Simulation summary

Task: estimate the PET-OMat-S (machine-learned potential) result for a (11-20)-oriented surface of ordered In0.6Ga0.4P0.6As0.4 (space group R3m) (film thickness 8.2 Å).
Answer: surface energy 0.5 J/m²

Task: estimate the LDA result for a sheet of Sn2S3Se (space group Pmc21) (1 layer) (remark: doubtful: it includes the strain energy of another functional's geometry).
Answer: energy of formation -0.4 eV per atom

Task: estimate the SCAN result for a neutral Ge vacancy (site 4 of 4) in SiGe (space group P3m1) (32-atom cell).
Answer: calculated gap between filled and empty levels 0.000 eV

Task: estimate the GGA-PBEsol result for the point defect Sb_Si in fluorite-type cobalt disilicide (1-in-16 replacement).
Answer: lattice constant a 5.369 Å, mean distance from the doped site to its 4 nearest neighbours 2.400 Å and change in volume per atom 3.255 %